crystal, space group, system, theory, mean atomic volume [A^3/atom]
Fe3Au8, C2/m, spins alternating (010) planes, r2SCAN, 16
CoNi2, Cmcm, -, EAM (force field), 11
Rb3KCu2P2, "Pm, no. 6", -, r2SCAN, 28
CuTa2O6, P-421m, -, SevenNet-l3i5 (machine-learned potential), 12
PAuF6, "Fm-3m, no. 225", -, r2SCAN, 17
MgCdZnSe3, "P63mc, no. 186", at 6 GPa, r2SCAN, 24
AuRh7, Fm-3m, -1.2% uniaxial strain along [110], r2SCAN, 14
ScBr2I, "P63/mmc, no. 194", -, r2SCAN, 33
Co2BiAsS2, "P21, no. 4", -, r2SCAN, 16
Ba2Y2O5, C2/m, -, MACE-MPA-0 (machine-learned potential), 18
MgLa2CoC, "P4/mmm, no. 123", at 2 GPa, PBEsol, 21
PbZnTe2, "Amm2, no. 38", -, rev-vdW-DF2, 30
Ir8Ni, "I4/mmm, no. 139", +0.75% uniaxial strain along [100], HSE06, 14
Ga2Si2O7, "C2/m, no. 12", -2.4% uniaxial strain along [001], PET-OMat-S (machine-learned potential), 11
Cu3Ag2Zn, "Cmmm, no. 65", -, PBEsol, 14
FeCoPt2Ni2, "P-6m2, no. 187", at 4 GPa, PBEsol, 12